Computed values

| Crystal | Case | Method | Remark | Result |
|---|---|---|---|---|
| (10-14) facet of MgCl2 | reaction Mg(hfac)* + Cl* → Mg vacancy + MgCl(hfac)(g) at a top Mg atom (originally bonded to 5 Cl), 1.56 nm² surface cell | rev-vdW-DF2//r2SCAN+rVV10 | not checked against measurements | desorption energy of the volatile etch product 2.34 eV |
| SiF2N(CH3)2 adsorbed on Ni/Si-terminated NiSi(111) | - | rev-vdW-DF2 | - | nearest surface Si distance from adsorbate N 1.96 Å; nearest surface Ni distance from adsorbate Si 2.19 Å; shortest bond from adsorbate Si to surface Si 2.74 Å; adsorbate C–N bond length 1.49 Å; adsorbate N–Si bond length 1.90 Å; longest Si-F bond length in the adsorbate 1.62 Å |
| titanium film strained to the in-plane lattice constant of bare MgO(100) | 2 ML film | r2SCAN+rVV10 | - | work function Φ 3.92 eV; shortest interfacial bond length to substrate O 2.20 Å; absolute Hirshfeld spin moment per atom of the top layer 0.57 μB; Ed − EF of the surface layer 0.78 eV |
| a-InGaZnO4 (cooling rate 3 K/ps) | O atom (neighbours Ga at 1.83 Å (which has 4 O), Zn at 1.89 Å (3 O), Zn at 1.97 Å (4 O); 2.54 Å from the defect) at an O vacancy holding one H (charge -1; as H on metal; the missing O was bonded to 1 Ga and 2 Zn; nearest metals Ga at 1.8 Å, Zn at 2.0 Å, Zn at 2.7 Å, Ga at 3.0 Å and Ga at 3.3 Å) | HSE06 on r2SCAN geometries | such values missed their lab check; a learned potential made the glass; metals trap two of the electrons, and in HSE06 such forms are almost never as stable as charge +1; includes a lasting rearrangement of the glass | ¹⁷O QCC (C_Q) 5.26 MHz; EFG asymmetry parameter η 0.66 |
| cyclo[CCCHCHCH](ads) → cyclo[CCCCHCH](ads) + H(ads) over Al-terminated RuAl (100) | - | harmonic transition-state theory on r2SCAN+rVV10//rev-vdW-DF2 | the same calculation in rev-vdW-DF2 missed its lab check on barriers | log10(k1/s⁻¹), forward step, T = 200 °C -9.2; log10(k1/s⁻¹), forward step, T = 300 °C -5.2; log10(k1/s⁻¹), forward step, T = 400 °C -2.4; 300 °C reverse rate constant per site at unit coverages, log10(k/s⁻¹) 7.8 |
| surface reaction acac(ads) + O(ads) → CH3C(O)CHC(CH2)O(ads) + OH(ads) on Co(0001) | acac: acetylacetonate | r2SCAN+rVV10//rev-vdW-DF2 | the same calculation in rev-vdW-DF2 missed its lab check; the barrier may be too low, as DFT didn't follow the whole path | energy barrier measured from the isolated adsorbed reactants 1.05 eV |
| decomposition of adsorbed CH3C(C)CC(CH3)CO to adsorbed CH3C(C)CCCH3 and adsorbed CO on the Ru(10-11) surface | - | RPBE//rev-vdW-DF2 | - | forward activation barrier from the adsorbed reactant 0.82 eV |
| polar orthorhombic (Pca21) HfO2 with Sn on 3.12% of the cation sites | stress-free, one quasi-random Hf31SnO64 cell, uniform polarization reversal with oxygen crossing the cation planes, through Pbcm | DFT (LDA) | the same calculation in r2SCAN+rVV10 missed its lab check; real films switch at far lower fields | intrinsic switching field from the maximum slope of the energy path, forward 18.0 MV/cm; intrinsic switching field from the maximum slope of the energy path, backward 18.0 MV/cm |
| single gas-phase pair of neutral Ca and Ir atoms | lowest potential curve found, separated-atom asymptote set to zero | scalar-relativistic PBE0 | not checked against measurements | E_int at R = 0.3 Å 8762.3 eV; E_int at R = 0.35 Å 5871.9 eV; E_int at R = 0.4 Å 4039.8 eV; E_int at R = 0.45 Å 2840.8 eV; E_int at R = 0.5 Å 2047.9 eV; E_int at R = 0.6 Å 1135.8 eV |
| O vacancy holding two H in amorphous In-Ga-Zn oxide (In:Ga:Zn = 3:1:2) | per-site values, averaged | HISS | a learned potential made the glass; not checked against measurements; in r2SCAN it would probably ionise first at some sites; a larger cell would probably lower r2SCAN's barrier at some sites | minimum single-hop activation energy for 2 M–H → M–H + OH (q = 0) 1.35 eV |
| antipolar orthorhombic (Pbca) ZrO2 co-doped with 12.5 cat.% Y and 12.5 cat.% Nb | zero stress, one Zr24Y4Nb4O64 special quasirandom structure (SQS) | HSE06 on r2SCAN+rVV10 geometries | not checked against measurements | relative energy with respect to the ferroelectric Pca2_1 phase -2.3 meV per formula unit |
| tetragonal polymorph of Hf0.5Zr0.5O2 (P42/nmc) with germanium replacing 6.25% of the host cations | on a (001) polar-phase template at -1% epitaxial strain, in its own energetically favored orientation, one Hf15Zr15Ge2O64 quasirandom configuration | DFT-PBEsol | the same calculation in r2SCAN+rVV10 missed its lab check | relative energy with respect to the ferroelectric Pca2_1 film 8.6 meV per formula unit |